First-principles data

TiV$_5$ (Cmmm, #65) | GGA-PBEsol | minimum optical phonon frequency ω$_{min}$ at the Γ point (imaginary modes negative): 106.7 1/cm
MgYRh$_2$Ga$_2$ (P-3m1, #164) | HSE06 hybrid DFT | elastic stiffness c33: 136.1 GPa | elastic stiffness c44: 60.42 GPa | Poisson's ratio (Hill): 0.279 | polycrystalline longitudinal elastic wave velocity v$_l$: 5.002 km/s | aggregate shear-wave velocity V$_S$: 2.769 km/s | Debye temperature (elastic): 353.3 K
Ca$_3$FeNb$_2$O$_9$ (P-3m1, #164) | r2SCAN meta-GGA (remark: doubtful) | electronic density of states near the Fermi level (within about 0.4 eV): 0.148 states/eV per atom
U$_4$Te$_3$O$_4$ (I4/mmm, #139), +4.5% axial strain along [001] at fixed cross-section | r2SCAN meta-GGA (remark: doubtful) | electronic density of states near the Fermi level (within about 0.4 eV): 0.917 states/eV per atom | degree of spin polarisation around E$_F$: 99.48 %
Hf$_2$TaCo$_9$ (R-3m, #166), +2.25% biaxial strain parallel to (0001) | r2SCAN meta-GGA | V/N: 12.6 Å³/atom
ErZrBi (P4/nmm, #129) | GGA-PBEsol | degree of spin polarisation around E$_F$: -77.42 % | maximum local spin moment: 2.432 Bohr magnetons
Sr2NbN3 (C2/c) | HSE06 hybrid DFT | theoretical bandgap: 3.40 eV
YHf$_2$Al$_4$ (I4/mmm, #139), +0.8% biaxial strain parallel to (001) | BEEF-vdW | V/N: 20.5 Å³/atom
TiNbSn$_2$As$_2$ (P4mm, #99), +4.5% biaxial strain in (001), no Poisson relaxation | r2SCAN meta-GGA | electronic density of states near the Fermi level (within about 0.2 eV): 0.389 states/eV per atom | E$_{strain}$: 62.23 meV per atom | average in-plane stress (σ$_{xx}$ + σ$_{yy}$)/2 (tensile > 0): 9.794 GPa
Co$_3$Ni (P6$_3$/mmc, #194), at a pressure of 8 GPa | EAM (force field) | V/N: 10.6 Å³/atom
In$_4$Ga$_2$N$_3$As$_3$ (P3m1, #156), +1.5% biaxial strain parallel to (0001) | HSE06 hybrid DFT | theoretical bandgap: 0.00 eV
NaTiSe4 (P21/c) | DFT-LDA | theoretical lowest direct band-gap energy E$_{dir}$: 0.774 eV
Sr$_2$LaFe$_3$O$_9$ (P-3m1, #164), +0.5% biaxial strain parallel to (0001) | r2SCAN meta-GGA | V/N: 11.5 Å³/atom
MgZn3Se2Te2 (Pmm2) | GGA-PBEsol (remark: doubtful) | mean high-frequency relative permittivity: 7.546 | directionally averaged long-wavelength refractive index: 2.747
Ta$_2$MnS$_2$Se$_4$ (P3m1, #156), FM | r2SCAN+rVV10 | electronic density of states near the Fermi level (within about 0.4 eV): 0.381 states/eV per atom | degree of spin polarisation around E$_F$: 4.69 % | maximum local spin moment: 3.430 Bohr magnetons
Zr$_4$Li (C2/m, #12) | SOGGA | electronic density of states near the Fermi level (within about 0.2 eV): 1.046 states/eV per atom